## aqueous cleavage of the Si-Cl bond of Si(OSiH3)(OH)2-Cl (a cluster model of SiO2 with leftover Cl) by water, extra explicit H2O: 3, medium: pure water, mechanism: direct with no adduct
B3LYP-D4/C-PCM results
remark: this method missed its lab check
Gibbs free energy increase at 25 °C between the two points that define the ωB97M-V barrier: 43.8 kJ mol⁻¹

## Si-Si bond cleavage in SiH2(OH)-SiH2SiH3 (a cluster model of silicon) by HF2⁻ in aqueous solution, 3 added explicit waters, c(etchant) = 1 mol/L, along the associative path
B3LYP-D4/C-PCM results
remark: this method missed its lab check
Gibbs free energy increase at 25 °C between the two points that define the ωB97M-V barrier: 80.0 kJ mol⁻¹

## Si–N bond cleavage by HF together with H3O⁺ in the silicon nitride cluster model Si(OH)3-NHSi(OH)3 in aqueous solution, extra explicit H2O: 3, etchant: 1 mol/L, preassociated, mechanism: associative
B3LYP-D4/C-PCM results
remark: this method missed its lab check; ωB97M-V's Si-N barriers are far below those from measured etch rates
Gibbs free energy increase at 25 °C between the two points that define the ωB97M-V barrier: 16.3 kJ mol⁻¹

## Si–Si scission by OH⁻(aq) at SiF-Si in the Si(100) cluster model (dimer backbond, H-terminated Si9 cage), 3 added explicit waters, c(etchant) = 1 mol/L, along the associative path
B3LYP-D4/C-PCM results
remark: this method missed its lab check
Gibbs free energy increase at 25 °C between the two points that define the ωB97M-V barrier: 44.1 kJ mol⁻¹

## Si(OSiH3)2F-OSiH3 + NH4⁺/F⁻ (aqueous Si–O cleavage, SiO2 cluster model), extra explicit H2O: 3, etchant: 1 mol/L, preassociated, mechanism: associative
B3LYP-D4/C-PCM results
remark: this method missed its lab check
Gibbs free energy increase at 25 °C between the two points that define the ωB97M-V barrier: 94.6 kJ mol⁻¹

## the aqueous cleavage of the In-O bond of In(OH)2(H2O)-OGa(OH)2(H2O) (a cluster model of an oxide of In, Ga, Zn or Sn, such as IGZO or ITO) by H2O2 (keeping its O-O bond), 3 further explicit waters, etchant at 1 mol/L, a path on which the metal first binds the new group
B3LYP-D4/C-PCM results
remark: this method missed its lab check; the metal has fewer neighbors than in many solids, so may react far more easily than its film; the metal may hold too few waters; ωB97M-V's barriers on metals are below measured ones; forms with a further bridge, which can be much lower, were left out
Gibbs free energy increase at 25 °C between the two points that define the ωB97M-V barrier: 35.2 kJ mol⁻¹

## aqueous cleavage of the Si-Si bond of Si(OH)3-SiH2CH3 (a cluster model of carbon-doped silicon) by OH⁻, 3 added explicit waters, c(etchant) = 1 mol/L, along the associative path
B3LYP-D4/C-PCM results
remark: this method missed its lab check; B3LYP-D4 and ωB97M-V disagree, so the saddle may be misplaced
Gibbs free energy increase at 25 °C between the two points that define the ωB97M-V barrier: 78.6 kJ mol⁻¹

## Ge(SiH3)(OH)2-SiH3 + NH4⁺/F⁻ (aqueous Ge–Si cleavage, SiGe cluster model), extra explicit H2O: 3, etchant: 1 mol/L, preassociated, mechanism: associative
B3LYP-D4/C-PCM results
remark: this method missed its lab check; ωB97M-V's barriers for Ge and SiGe are far above those from measured etch rates
Gibbs free energy increase at 25 °C between the two points that define the ωB97M-V barrier: 143.2 kJ mol⁻¹

## Si–N bond rupture upon H3PO4 attack on the silicon nitride model compound Si(NH2)F2-NH2 in aqueous media, 3 added explicit waters, c(etchant) = 1 mol/L, along the associative path
B3LYP-D4/C-PCM results
remark: this method missed its lab check; ωB97M-V's Si-N barriers are far below those from measured etch rates
Gibbs free energy increase at 25 °C between the two points that define the ωB97M-V barrier: 54.1 kJ mol⁻¹

## aqueous-phase hydrolysis of the Al-N linkage by water in the Al(OH)2(H2O)-NHAl(OH)2(H2O) cluster representing AlN, extra explicit H2O: 3, medium: pure water, reaction: hydrolysis
B3LYP-D4/C-PCM results
remark: this method missed its lab check; the metal has fewer neighbors than in many solids, so may react far more easily than its film; the metal may hold too few waters; ωB97M-V's barriers on metals are below measured ones; forms with a further bridge, which can be much lower, were left out
Gibbs free energy increase at 25 °C between the two points that define the ωB97M-V barrier: 57.3 kJ mol⁻¹

## aqueous oxidation of the Si-Si bond of SiH-Si across the dimer of a nine-atom cage cut from Si(100) and capped with H (a cluster model of silicon) by HO2⁻, reactants plus 3 explicit H2O, etchant conc. 1 M, multistep oxidative route
B3LYP-D4/C-PCM results
remark: this method missed its lab check
Gibbs free energy increase at 25 °C between the two points that define the ωB97M-V barrier: 55.1 kJ mol⁻¹

## the aqueous oxidation of the Ge-Si bond of Ge(OH)2F-SiH3 (a cluster model of SiGe) by HO2⁻, 3 further explicit waters, etchant at 1 mol/L, multistep oxidation
B3LYP-D4/C-PCM results
remark: this method missed its lab check; ωB97M-V's barriers for Ge and SiGe are far above those from measured etch rates
Gibbs free energy increase at 25 °C between the two points that define the ωB97M-V barrier: 66.5 kJ mol⁻¹